Simulation summary

| formula | system | method | remark | ETS relative to the gas-phase reactant [eV] | ETS(covered) − ETS(clean), both relative to the gas phase [eV] |
|---|---|---|---|---|---|
| elementary step SiHCl₃* → SiHCl₂* + Cl* on NiSi(111) (Ni/Si termination, CO precoverage 8.6 nm⁻²) | lateral cell area: 1.16 nm² | RPBE//rev-vdW-DF2 | the barrier may be too high, as the path starts above the reactants' lowest state; the surface itself rearranges; the layer rearranges into a higher form than its reference, and a lower one may exist; further bonds break past the saddle | 3.67 | 2.56 |